## amorphous In-Zn oxide (In:Zn = 1:3), O atom (bonded to 3 In and 1 Zn; 3.97 Å from the defect) at an O vacancy holding one H (charge -1; as H on metal; the missing O was bonded to 2 In and 1 Zn; nearest metals Zn at 1.9 Å, In at 2.1 Å, In at 2.2 Å, Zn at 2.6 Å and Zn at 2.9 Å)
LAK on r²SCAN geometries results
remark: such values missed their lab check; a learned potential made the glass; it may ionize in a larger cell; metals trap two of the electrons, and in HSE06 such forms are almost never as stable as charge +1
¹⁷O NMR quadrupolar coupling parameter C_Q: -1.49 MHz

## exchange reaction TiHBr$_{3}$(g) + SiH$_{4}$(g) → TiH$_{2}$Br$_{2}$(g) + SiH$_{3}$Br(g)
PW6B95-D3(BJ)//ωB97X-D3(BJ) results
remark: not checked against measurements
ΔH$_{rxn}$ at 298 K: 117.2 kJ mol⁻¹

## antipolar Pbca Hf$_{0.5}$Zr$_{0.5}$O$_{2}$ co-doped with 3.12% La on the cation sublattice and 1.56% F on the anion sublattice, zero pressure, one Zr$_{16}$Hf$_{15}$LaO$_{63}$F SQS
DFT (PBEsol) results
remark: not checked against measurements
shortest lattice parameter of the pseudocubic cell: 5.032 Å
b$_{pc}$ (a$_{pc}$ ≤ b$_{pc}$ ≤ c$_{pc}$): 5.083 Å
max(a$_{pc}$, b$_{pc}$, c$_{pc}$): 5.246 Å

## quartz-type GeO$_{2}$, Hf$_\text{Ge}$–N$_\text{O}$ pair, lowest-energy structure taken separately for each charge
HSE06 hybrid DFT results
remark: the supercell may bias an open shell's anisotropy; not checked against measurements
lowest eigenvalue of the elastic dipole tensor in charge state +1, with the Fermi level at the VBM (positive for lattice expansion): -4.8 eV
middle eigenvalue of the elastic dipole tensor, charge state +1, E$_{F}$ at the valence band maximum (positive for lattice expansion): 3.0 eV
highest principal component of the elastic dipole tensor, P$_{max}$ (charge state +1, Fermi level at the valence band maximum, positive for expansion of the host): 10.2 eV

## wurtzite GaN (P6$_{3}$mc, No. 186), Mn$_\text{Ga}$–V$_\text{N}$ pair, charge 0, spin 5/2, about Cs symmetry, nucleus: Mn with 3 N at 2.06 Å, part of the defect and with the most spin
DD-PBE0 on HSE06 geometries results
remark: not checked against measurements
C$_{Q}$(⁵⁵Mn): 56.4 MHz

## Si–O bond cleavage in Si(OSiH$_{3}$)(OH)$_{2}$-OSiH$_{3}$ (SiO$_{2}$ cluster model) by HF with H$_{3}$PO$_{4}$ in aqueous solution, associative mechanism, 3 additional explicit waters, preformed etchant complex at 1 mol/L
PBE0-D3(BJ)/SMD//B3LYP-D4 results
remark: this method missed its lab check
relative free energy of the product complex (PC) at 25 °C, with the sum of the isolated reactants set to zero: 10.5 kJ mol⁻¹

## the third transition state in the aqueous cleavage of the Si-Si bond of SiF3-Si(GeH3)3 (a cluster model of SiGe) by OH⁻, 3 further explicit waters, etchant at 1 mol/L, associative path; at this point: Si-Si breaks
B3LYP-D4/C-PCM results
distance between the central Si and the leaving Si: 3.308 Å
abs(ν$_{imag}$): 46 1/cm

## Ta4N3 (I4/mmm), Bi on Ta's site, vacancy-ordered rock-salt structure, the lowest of the inequivalent sites
PBEsol on r²SCAN geometries results
remark: not checked against measurements
Bi impurity formation energy, referenced to bulk Bi and bulk Ta: 5.81 eV

## a-SiCN:H with 21 at.% H (modeled as Si$_{46}$N$_{32}$C$_{26}$H$_{28}$), reaction Si-N + HCl → Si-Cl + H-N of one molecule with one Si-N bond, one typical scissile bond of 1.73 Å, first coordination shell of the attacked Si: 1 H, 2 N, 1 C, of the leaving N: 3 Si at 123° and 126° from the bond
PBE0-D3(BJ) on r²SCAN+rVV10 geometries results
remark: the glass is a bond-switching model; this glass's gap and easiest reactions may be those of defects; the molecule splits at another bond first; the attacked bond doesn't fully break
calculated cell bandgap at the Γ point after the reaction: 2.90 eV

## amorphous SiOCN with 11% H (modelled as Si40O40N18C10H14), reaction Si-C + HCl → Si-Cl + H-C of one molecule with one Si-C bond, at one 1.98 Å bond picked for a low transition state, with the attacked Si bonded to 3 O and 1 C, and the leaving C to 2 H and 2 Si at angles of 101°, 102° and 140° to the bond
rev-vdW-DF2 on r²SCAN+rVV10 geometries results
remark: barely checked against measurements; the glass is a bond-switching model; probably about 0.2 eV too low, to judge by coupled cluster on molecules; includes a lasting rearrangement of the glass; a higher saddle may lie on the way
relative TS energy ΔE$_{TS}$ (w.r.t. the gas-phase reactant and guest-free glass): 1.12 eV

## amorphous InGaZnO_x (In/Ga/Zn molar ratio 4/1/1), O atom (bonded to 4 In; 3.94 Å from the defect) at an O vacancy holding one H (charge +1; as H on metal; the missing O was bonded to 3 In; nearest metals In at 2.1 Å, In at 2.3 Å, In at 2.5 Å, In at 3.1 Å and In at 3.2 Å)
r2SCAN meta-GGA results
remark: not checked against measurements; a learned potential made the glass; without the cell's charged background, about 0.2 eV higher per unit of positive charge; with the core hole its sign may differ
initial-state chemical shift of the O 1s binding energy from its mean in the defect-free film: -0.07 eV
O 1s binding energy shift in the initial-state approximation, relative to the same atom without the defect: 0.08 eV

## aqueous cleavage of the Ge-H bond of Ge(GeH3)3-H (a cluster model of germanium) by F⁻ with NH4⁺, direct reaction with 1 M pre-associated etchant without forming an adduct, 3 extra explicit solvent waters
PBE0-D3(BJ)/SMD//B3LYP-D4 results
remark: this method missed its lab check; the change with temperature is unreliable; ωB97M-V's barriers for Ge and SiGe are far above those from measured etch rates
common logarithm of the transition-state theory (TST) rate per bond per second with 1 molar pre-associated etchant at 80 °C: -9.9

## Sb on S's site in free-standing monolayer GaS
r²SCAN+rVV10 results
remark: such values missed their lab check
(0/1+) defect level above the top of the valence band: -0.09 eV
(0/1+) defect level below the bottom of the conduction band: 2.90 eV
defect level ε(+1/0) with respect to the vacuum level: -6.59 eV
(1−/0) defect level above the top of the valence band: 1.00 eV
(1−/0) defect level below the bottom of the conduction band: 1.81 eV
defect level ε(0/-1) with respect to the vacuum level: -5.50 eV

## zircon (ZrSiO$_{4}$), F$_\text{O}$–H$_\text{i}$ pair, charge +1, spin 1/2, about C1 symmetry, nucleus: Zr with 7 O at 2.12 to 2.49 Å and 1 F at 2.35 Å, with the most spin
HSE06 hybrid DFT results
remark: hardly checked against measurements for such a metal; this charge is never the stable one; the orbital term is left out, and may be large; the isotropic part lacks core polarization
Zr-91 spin-dipolar hyperfine constant A$_{dip}$ (A∥ = A$_{iso}$ + 2A_dip): 27.4 MHz

## low-cristobalite SiO$_{2}$(101) with surface fluorine at an areal density of 4.9 nm⁻², surface F atom (bonded to Si, and to Hf of the adsorbate; level with the adsorbate-free surface's top heavy atom) beside intact adsorbed Hf(NEtMe)4, at a coverage of 0.61/nm²
r²SCAN on r²SCAN+rVV10 geometries results
Q$_{Bader}$ of F (ground state): -0.84 e
net Bader charge of the core-ionized fluorine atom, core-hole charge included: -0.07 e

## an extra Nb atom in amorphous Ti35Al15N50, relaxed from the largest voids, mean over sites
RPBE on r²SCAN geometries results
remark: the same calculation in r2SCAN missed its lab check; a learned potential made the glass; single hops understate the barrier to diffusion
lowest barrier for a single hop: 2.07 eV
E$_{sol}$ at the saddle point of the easiest hop, referenced to bulk Nb: 2.61 eV